Computed values

zinc-blende BP, molybdenum dopant on a boron site (Mo_B), uncharged, spin magnetic moment 1 μB by HSE06 (partly with r2SCAN force constants) + T-matrix (remark: not checked against measurements; leaves out scattering by the defect's spin or reorientation; rough, as its electronic state depends on the k-points; the force constants are rough) → lowest resonant phonon-scattering frequency (sharp or broad, from the scattering phase shifts) 3.5 THz
monoclinic HfO2 (P21/c, monoclinic), hydrogen in an interstitial position (H_i), in the q = -1 charge state by PBEsol (partly with r2SCAN force constants) + T-matrix (remark: not checked against measurements; the defect's scattering is probably a little low; a charged defect's resonance can depend on the cell's size; the host's anharmonic force constants fit less well than usual) → lowest resonant phonon-scattering frequency (sharp or broad, from the scattering phase shifts) 7.7 THz
AlSb (F-43m, cubic), germanium dopant on an aluminum site (Ge_Al), q = -1, off-site relaxation to a geometry resembling Ge_i + neighboring vacancy by PBEsol (partly with r2SCAN force constants) + T-matrix (remark: not checked against measurements; the defect's scattering is probably a little low; a charged defect's resonance can depend on the cell's size; from a small supercell, whose images affect the defect strongly) → lowest resonant phonon-scattering frequency (sharp or broad, from the scattering phase shifts) 2.2 THz
alpha-Al2O3, arsenic dopant on an oxygen site (As_O), uncharged, spin magnetic moment 1 μB by HSE06 (partly with r2SCAN force constants) + T-matrix (remark: not checked against measurements; leaves out scattering by the defect's spin or reorientation) → lowest resonant phonon-scattering frequency (sharp or broad, from the scattering phase shifts) 3.3 THz
monoclinic Ga2O3, potassium dopant on a gallium site (K_Ga), octahedrally coordinated Ga site, q = -2 by PBEsol (partly with r2SCAN force constants) + T-matrix (remark: not checked against measurements; the defect's scattering is probably a little low; a charged defect's resonance can depend on the cell's size) → lowest resonant phonon-scattering frequency (sharp or broad, from the scattering phase shifts) 2.6 THz
BN (F-43m, cubic), lithium in an interstitial position (Li_i), in the q = +1 charge state by HSE06 (partly with r2SCAN force constants) + T-matrix (remark: not checked against measurements; the defect's scattering is probably a little low; a charged defect's resonance can depend on the cell's size) → lowest resonant phonon-scattering frequency (sharp or broad, from the scattering phase shifts) 24 THz
wurtzite GaN (P63mc), interstitial F, charge -1 by r2SCAN + T-matrix (remark: not checked against measurements; the defect's scattering is probably a little low; a charged defect's resonance can depend on the cell's size) → lowest resonant phonon-scattering frequency (sharp or broad, from the scattering phase shifts) 7.5 THz
GaInO4Zn (R3m, rhombohedral), tantalum dopant on a gallium site (Ta_Ga), ordered structure, +2 charge state by HSE06 (partly with r2SCAN force constants) + T-matrix (remark: not checked against measurements; the defect's scattering is probably a little low; a charged defect's resonance can depend on the cell's size; the real, disordered material conducts heat much less well) → lowest resonant phonon-scattering frequency (sharp or broad, from the scattering phase shifts) 3.1 THz